DFT results

Calculations on CdZnGe2As4 in I-4 with r2SCAN+rVV10 yield a modulus of rigidity of 37 GPa and a Young's modulus (Y) of 93 GPa.
Calculations on the (11-21) surface of Hf2Fe3Si in P63/mmc with r²SCAN yield an E_surf of 2.62 J m⁻².
Calculations on NaBi5Nb4O18 in Cm with HSE yield a calculated bandgap energy of 3.98 eV. In the lab, Na0.5Bi2.5Nb2O9 (alloy, Aurivillius, Cmc21) shows an optical gap of 3.46 eV (ceramic, 298 K, Tauc-Lorentz gap, spectroscopic ellipsometry).
With r²SCAN, we obtain for Sc2IrO6 in P321 a density of 5.97 g/cm³, an energy relative to competing phases of 23 meV/atom and a cohesive energy of 6.00 eV/atom.